Simulation summary

## hexagonal ZrP in P63/mmc
r2SCAN results
density: 5.42 g/cm³
energy above competing phases: -266 meV/atom
cohesive energy: 6.10 eV/atom
states at Fermi level: 0.31 per eV per atom
lab value: density 5.57 g/cm³ (β, X-ray)

## KAlO2 in Ima2
r2SCAN results
density: 2.81 g/cm³

## PbCl2-type SnCl2
r²SCAN+rVV10 results
density: 3.90 g/cm³
cohesive energy: 3.24 eV/atom
lab value: density 3.95 g/cm³ (orthorhombic, 298 K), cohesive energy 217 kcal/mol (298 K)

## K3SrB5O10 in P-1
r²SCAN+rVV10 results
density: 2.76 g/cm³
energy above competing phases: 11 meV/atom
cohesive energy: 6.07 eV/atom

## PbTiO3 in Cmcm
r²SCAN+rVV10 results
density: 8.24 g/cm³
energy above competing phases: 16 meV/atom
cohesive energy: 5.90 eV/atom
lab value: PbTiO3 (P4mm): density 7.9 g/cm³ (single crystal)

## Tl2PdSe2 in Cmcm
r²SCAN+rVV10 results
density: 8.45 g/cm³
cohesive energy: 3.31 eV/atom

## Ra2YPaO6 in Fm-3m
r2SCAN results
density: 8.28 g/cm³
energy above competing phases: -96 meV/atom
cohesive energy: 6.63 eV/atom

## LiCuZrS3 in Cmcm
r²SCAN+rVV10 results
density: 3.98 g/cm³
cohesive energy: 4.86 eV/atom